formula; symmetry; system; functional; remark; result
Ga4Al2N3As2P; R3; -; r2SCAN meta-GGA; -; volume 16 Å³/atom
BaMgLaRuO6; I-4; -; GW (G₀W₀@r²SCAN); not the ground state; "calculated widest gap near the Fermi level 2.069 eV; calculated gap between filled and empty levels 2.069 eV"
BaSrPdAg(110) surface; F-43m; 10.8 Å thick layer; GGA-PBEsol; -; work function 2.2 eV
CaPt₂Ga₂(100) surface; I4/mmm; 6.1 Å thick layer; HSEsol; -; calculated band gap 0.0 eV
ordered W₀.₅Mo₀.₅(111) surface; Fd-3m; 10.9 Å thick layer; r2SCAN meta-GGA; -; work function 4.1 eV
Sn₂CdS₃; I4/mmm; -; HSE06 hybrid DFT; -; density of states within about 0.4 eV of the Fermi level 0.033 states/eV per atom
ZrAuGa(110) surface; F-43m; 4.4 Å thick layer; r2SCAN meta-GGA; -; "mean distance to the nearest neighbour 2.700 Å; distance between the film's outermost nuclei 2.768 Å; shortest distance between two atoms 2.643 Å"
SrV3O7; Pmmn; -; HSE06 hybrid DFT; -; "calculated widest gap near the Fermi level 3.643 eV; calculated gap between filled and empty levels 3.643 eV; largest spin moment on one atom 0.773 μB"
AlBiV₂O₈; P-1; -; HSE06 hybrid DFT; -; calculated band gap 3.1 eV
Au₃Cu(100) surface; I4/mmm; 5.9 Å thick layer; GGA-PBEsol; -; work function 5.1 eV
SrZn₂Al₂(100) surface; I4/mmm; 6.3 Å thick layer; r2SCAN meta-GGA; -; "mean distance to the nearest neighbour 2.685 Å; distance between the film's outermost nuclei 4.372 Å; shortest distance between two atoms 2.445 Å"
SrSbAsO6; P312; (11-20) surface, 7.7 Å film; HSE06 hybrid DFT; -; electron affinity 4.1 eV
BeHgS₂(11-20) surface; R3m; 5.6 Å thick layer; GGA-PBEsol; -; surface energy 0.3 J/m2
Sc₄Ge₃; I-43d; indium-on-germanium substitution, 1-in-12 replacement; GGA-PBEsol; -; substitution energy 1.6 eV
ZrNb₂VN₄; Pmm2; titanium-on-niobium substitution (site 1 of 2), 1-in-8 replacement; GGA-PBEsol; -; substitution energy -1.0 eV
Mg₄Pb₄Te₃SSe₄; P1; -; GGA-PBEsol; -; energy of formation -0.7 eV/atom
SrNbB₄; Cmmm; -; r2SCAN meta-GGA; -; "lattice constant a 3.135 Å; lattice constant b 5.428 Å; lattice constant c 7.894 Å; density 5.533 g/cm³; mean distance to the nearest neighbour 2.101 Å; mean distance from Nb to its 12 nearest neighbours 2.457 Å"
PdTe2; P-3m1; Se substituting for Te, 1 in 36; r2SCAN meta-GGA; doubtful: the k-mesh, or the interpolation on it, may be too coarse; "lattice constant a 4.069 Å; lattice constant c 5.201 Å"
HfVBr₆; P-31m; neutral lithium in an interstitial position, periodic cell with 24 atoms; MS0; -; "net spin moment of the cell 8 μB; largest spin moment on one atom 2.479 μB"
Ag₂Cu₃(101) surface; P4/nmm; 11.3 Å thick layer; r2SCAN meta-GGA; -; work function 4.3 eV
MgYAu₂; P4/mmm; neutral gold vacancy defect, 32-atom cell, μi = μi(pure element); TM; -; defect formation energy 1.6 eV
Ni3Ag3Au2In16; I222; -; GGA-PBEsol; -; volume 20 Å³/atom
In₄AlP₂As₃; P1; germanium-on-indium substitution (site 2 of 4), 1-in-12 replacement; HSE06 hybrid DFT; -; "calculated widest gap near the Fermi level 0.705 eV; calculated gap between filled and empty levels 0.000 eV"
Hf₄Co₇Ge₆; Im-3m; -; TM; -; density of states within about 0.4 eV of the Fermi level 0.529 states/eV per atom
Ta₅Nb₂Co₆(10-11) surface; R-3m; 4.2 Å thick layer; GGA-PBEsol; -; net moment 0.1 μB/atom
MgPtAs; F-43m; neutral As-on-Pt antisite, 48-atom cell, from the pure elements; r2SCAN meta-GGA; doubtful; defect formation energy 1.1 eV
LaPdIn₂(001) surface; Cmcm; 14.9 Å thick layer; r2SCAN meta-GGA; -; work function 3.9 eV
AgPd₂AuO₄; P2/m; neutral silver-on-palladium antisite (6-fold site), periodic cell with 24 atoms; r2SCAN meta-GGA; -; calculated gap between filled and empty levels 0.000 eV
hexagonal LuH₃; -; neutral hydrogen vacancy defect (next to 9 H and 3 Lu), 24-atom simulation cell, H-rich chemical potentials; r2SCAN meta-GGA; doubtful: the cell isn't fully relaxed; defect formation energy 1.2 eV
Ga₃Al₂N₃P₂(11-20) surface; R3m; 5.1 Å thick layer; EV93; -; electron affinity 3.7 eV
KSnH; Ama2; (100) surface, 14.0 Å film; sX-LDA; -; ionization energy 3.0 eV
ordered In₀.₅Ga₀.₅Se; P3m1; ultrathin sheet, 2-layer; PBEsol+D3; -; electron affinity 4.7 eV